Calculated properties

Formula & Symmetry & Case & Functional & Remark & Result \\
\hline
Ta4AlB10 & No. 191 & Ti replacing Ta (site 1 of 2), doped with 6.25% titanium & r2SCAN & - & near-Fermi-level density of states (DOS, window half-width ≈ 0.4 eV) 0.238 states/eV per atom \\
Sc3NiGa2Al3 & No. 157 & Cu replacing Ga, 1 of 6 replaced & r²SCAN+SOC & - & substitutional energy 0.82 eV \\
Ca2NiC2 & No. 164 & (010)-oriented surface, thickness t = 4.4 Å & HSE06 & - & workfunction 3.10 eV \\
yttrium dicarbide & No. 12 & neutral C vacancy defect (next to 1 C), in the yttrium-rich limit, using a cell of 24 atoms & r2SCAN & - & formation enthalpy 0.39 eV \\
Si7C4Ge3 & No. 1 & P replacing C (site 1 of 4), 1 of 8 replaced & r2SCAN & - & near-Fermi-level density of states (DOS, window half-width ≈ 0.4 eV) 0.170 states/eV per atom \\
HfTiV2Se8 & C2/m & sheet, 1 layer & r2SCAN & - & magnetic moment 0.20 μ_B/atom \\
Sc3CuO & No. 63 & (110)-oriented surface, thickness t = 12.5 Å & HSE06 & - & calculated bandgap 0.00 eV \\
LiMgCl2Br & No. 11 & neutral Li vacancy defect, 30 atoms/cell & PBEsol & doubtful & total spin moment ms of the cell 0.146 μB; largest atomic spin magnetic moment 0.138 μB \\
Zr4H3F & No. 121 & - & SevenNet-0 (machine-learned potential) & - & ω_max(Γ) of the simulation cell 1404 1/cm \\
BaNiO3 & P63mc & Ge substituting for Ni, 1 in 6 & HSE06 & - & calculated width of the largest electronic gap close to EF 3.260 eV; calculated electronic gap between occupied and empty levels 3.260 eV \\
Ir2Zn2Ga & No. 127 & Al replacing Zn, 1 of 12 replaced & r2SCAN & - & substitutional energy -0.77 eV \\
boron monoselenide & No. 160 & 2D sheet, 2L & HSE06+D3 & - & cleavage energy Ecl 0.23 J/m2 \\
MgAl2O4 & Cmcm & Co substituting for Al, 1 in 20 & TM & doubtful: it includes the strain energy of another functional's geometry & substitutional energy 5.83 eV \\
Y2SiS & No. 141 & - & r²SCAN+SOC & - & atomic volume 23.3 Å3/atom \\
Mn2Fe4GeGa & Amm2 & - & HSE06 & doubtful & atomic volume 14.0 Å3/atom \\
V3WCr & No. 12 & (001)-oriented surface, thickness t = 17.5 Å & PBEsol & - & workfunction 3.87 eV \\
Au6Zn8Ga & R-3 & (10-11) surface, 11.9 Å film & LDA & doubtful: the cells may differ in a second way, such as a distortion that only some of them made, so their differences needn't come from the stated change & workfunction 4.92 eV \\
Y2PtIn & No. 123 & - & rMS-RPBEl & - & near-Fermi-level density of states (DOS, window half-width ≈ 0.2 eV) 0.600 states/eV per atom; Fermi velocity averaged over the Fermi surface 5.062 10⁵ m/s \\
BaPt2InSn & No. 11 & - & SCAN+rVV10 & doubtful: it includes the strain energy of another functional's geometry & E_form -0.89 eV atom⁻¹ \\
TlAlI4 & P21/c & neutral I vacancy (site 4 of 4), 24-atom cell, from the pure elements & r2SCAN & - & formation enthalpy 2.79 eV \\
LaPtGeSi & No. 11 & (110)-oriented surface, thickness t = 9.0 Å & PBEsol & - & near-Fermi-level density of states (DOS, window half-width ≈ 0.2 eV) 0.583 states/eV per atom \\
niobium gallium carbide MAX phase & No. 194 & (11-20)-oriented surface, thickness t = 4.7 Å & r2SCAN & - & near-Fermi-level density of states (DOS, window half-width ≈ 0.2 eV) 0.421 states/eV per atom \\
CoIn2Cu2 & No. 69 & - & PBEsol & - & magnetic moment 0.26 μ_B/atom \\
Sc2Pd2Sn & No. 166 & (0001)-oriented surface, thickness t = 4.9 Å & PBEsol+DMFT & - & calculated bandgap 0.00 eV \\